Computed values

1. amorphous InGaZnO4 of low density (4.75 g/cm³), O atom (bonded to 2 In and 1 Zn; 3.59 Å from the defect) at an O vacancy holding one H (charge +1; as H on metal; the missing O was bonded to 2 Ga and 1 Zn; nearest metals Zn at 2.0 Å, Ga at 2.5 Å, Ga at 3.3 Å, In at 3.6 Å and In at 3.7 Å): r²SCAN (remark: not checked against measurements; a learned potential made the glass; includes a lasting rearrangement of the glass; without the cell's charged background, about 0.2 eV higher per unit of positive charge; with the core hole its sign may differ) ΔEB(O 1s, initial state) with respect to the pristine-film O average -0.53 eV, change in the atom's initial-state O 1s binding energy on introducing the defect -0.25 eV